| formula | symmetry | case | theory | remark | result |
|---|---|---|---|---|---|
| Ga5P2AsSb2 | #160 | - | MACE-MPA-0 (machine-learned potential) | - | elastic constant C44 27.78 GPa; Poisson's ratio (Hill average) 0.284; Vickers hardness (empirical estimate) 4.571 GPa; longitudinal speed of sound in a polycrystal 4.534 km/s; transverse speed of sound in a polycrystal 2.491 km/s; elastic Debye temperature 283.4 K |
| Cd3MgS4 | #215 | - | PBEsol | - | volume 24.2 Å³/atom |
| Nb2B | #160 | - | HSE06 | - | volume 14.1 Å³/atom |
| Pd4NiCoFe2P4 | #121 | - | PBEsol | - | formation energy -0.67 eV/atom |
| WTiCN | #109 | - | r²SCAN+SOC | - | density of states within about 0.2 eV of the Fermi level 0.484 states/eV per atom |
| GaIrFeHf | #216 | - | r²SCAN | - | lowest optical phonon at the zone centre (negative if imaginary) 181.2 cm⁻¹ |
| Nb5Mn | Cmmm | - | r²SCAN | - | lowest optical phonon at the zone centre (negative if imaginary) 130.8 cm⁻¹ |
| NbAsS | #71 | - | r²SCAN | - | density 6.283 g/cm³; mean distance to the nearest neighbour 2.536 Å; lattice constant a 3.545 Å; lattice constant b 4.990 Å; lattice constant c 11.95 Å; mean distance from the As site to its 6 nearest neighbours 2.623 Å |
| As3O4I | #123 | - | HSE06 | doubtful: it includes the strain energy of another functional's geometry | formation energy -0.55 eV/atom |
| Cd2HgSeTe2 | Imm2 | - | HSE06 | - | lattice constant a 4.553 Å; lattice constant b 4.556 Å; lattice constant c 19.22 Å; density 6.327 g/cm³; mean distance to the nearest neighbour 2.762 Å; mean distance from Te to its 4 nearest neighbours 2.825 Å |
| RhZnScO4 | #74 | (100) plane strained biaxially by +1.5% | MACE-MPA-0 (machine-learned potential) | - | volume 11.9 Å³/atom |
| AlPd | #166 | - | PBEsol | - | bulk modulus 171 GPa |
| LiKS | #194 | - | r²SCAN | - | formation energy -1.39 eV/atom |
| Ta3VN2 | P3m1 | - | PBEsol | - | density of states within about 0.2 eV of the Fermi level 0.445 states/eV per atom; shear modulus (Hill average) 131.7 GPa; Young's modulus (Hill average) 340.8 GPa; elastic constant C11 470.1 GPa; elastic constant C12 133.6 GPa; elastic constant C13 206.9 GPa |
| Ni2Cu3Al3 | P-62m | - | SevenNet-l3i5 (machine-learned potential) | - | elastic constant C44 59.06 GPa; Poisson's ratio (Hill average) 0.354; longitudinal speed of sound in a polycrystal 5.652 km/s; transverse speed of sound in a polycrystal 2.684 km/s; elastic Debye temperature 386.6 K |
| NiLi5 | #189 | - | HSE06 | without LO-TO splitting | highest zone-center phonon 428 cm-1 |
| Ga2In2Cd4SrBa | #38 | - | r²SCAN | - | formation energy -0.41 eV/atom |
| SnBaN2 | #129 | - | r²SCAN | - | volume 17.9 Å³/atom |
| NiAs-type MgSe | - | - | PBEsol+D4 | - | static dielectric constant 14.7 |
| KGaPH | P3m1 | - | PET-MAD-S 1.6 (machine-learned potential) | - | formation energy -0.50 eV/atom |
| Zr3SiC | #221 | - | MACE-MPA-0 (machine-learned potential) | - | shear modulus (Hill average) 51.90 GPa; Young's modulus (Hill average) 138.0 GPa; elastic constant C11 221.3 GPa; elastic constant C12 91.72 GPa; elastic constant C44 44.73 GPa; Poisson's ratio (Hill average) 0.330 |
| SrPtSb-type PtBaAs | - | - | OFR2 | - | density of states within about 0.4 eV of the Fermi level 0.655 states/eV per atom |
| Ag2Ga2S3Te | C2 | +1.5% biaxial strain in the (001) plane | HSE06 | - | longest distance from Te to its first shell of neighbours 2.782 Å; strain normal to the (001) plane -1.574 % |
| AlGa2BP4 | #156 | (10-10) plane strained biaxially by +3% | r²SCAN+rVV10+SOC | - | energy relative to the unstrained cell 22.07 meV/atom; mean in-plane stress, positive in tension 6.250 GPa |
| InGaAl4N6 | P3m1 | - | PBEsol | - | elastic constant C13 100.3 GPa; elastic constant C33 359.2 GPa; elastic constant C44 82.53 GPa; Poisson's ratio (Hill average) 0.274; Vickers hardness (empirical estimate) 14.80 GPa; longitudinal speed of sound in a polycrystal 8.300 km/s |
| Ba4PI4Br | #12 | +1.6% equibiaxial strain in (100), other strain components zero | revPBE0 | - | calculated band gap 3.25 eV |
| Tl2PbSe2O8 | #166 | - | r²SCAN | - | lowest optical phonon at the zone centre (negative if imaginary) -28.42 cm⁻¹; mean electronic relative permittivity 3.895; long-wavelength refractive index (mean over directions) 1.974; birefringence (extraordinary less ordinary index) -0.005 |
| CaSrO4 | #13 | - | PBEsol | - | static dielectric constant 9.1 |
| InCu2Ga3O6 | C2/m | - | MACE-MPA-0 (machine-learned potential) | - | bulk modulus 126 GPa |
| V2Se2BrCl | Pm | - | optB88-vdW | - | magnetic moment 0.67 μB/atom |
| Cu5CaSi | #123 | - | PBEsol+SOC | - | calculated band gap 0.00 eV |
| Zn5Hg2MgS8 | #156 | - | r²SCAN | - | formation energy -0.86 eV/atom |